| Formula | Symmetry | Case | Theory | Result |
|---|---|---|---|---|
| HfZr3N2 | Amm2 | O substituting for N (next to 1 Hf and 5 Zr), 1 in 8 | r2SCAN | lattice parameter a 3.286 Å; b 7.656 Å; c-axis lattice parameter 7.595 Å; average distance from the impurity site to the 6 nearest atoms 2.280 Å; relative variation of the volume per atom -0.134 % |
| RbNaHg2Br6 | R-3, rhombohedral | - | PBEsol | lowest ω_opt(Γ) (< 0 if imaginary) 30.26 1/cm |
| CaPtAl | - | (100) film, about 7 Å thick, with Sn for the outermost Al | PBEsol | ⟨dNN⟩ 2.612 Å; geometric thickness (center to center of the outermost atoms) 7.371 Å; distance from a substituted site to the nearest host atom in the film 2.585 Å |
| Sc3Ir2In3 | P-62m, hexagonal | - | PBEsol | volume 19.3 Å³/atom |
| SiAsS | - | neutral silicon-site vacancy (VSi) in a sheet, 36-atom cell | PBEsol | workfunction 5.36 eV |
| TlGaF6 | R-3 | neutral F vacancy, 32-atom cell | r²SCAN+rVV10 | calculated widest gap in the density of states around EF 2.011 eV; calculated gap between the highest occupied and lowest unoccupied levels 0.328 eV |
| Nb | Im-3m | Cr substituting for Nb, 1 in 32 | BLYP | density of states within about 0.4 eV of the Fermi energy 1.415 states/eV per atom |
| Ga4AlP3Sb2 | Cm, monoclinic | substitutional germanium on the gallium site (GeGa) (site 2 of 4), 1 in 12 | r²SCAN+rVV10 | substitutional energy 1.55 eV |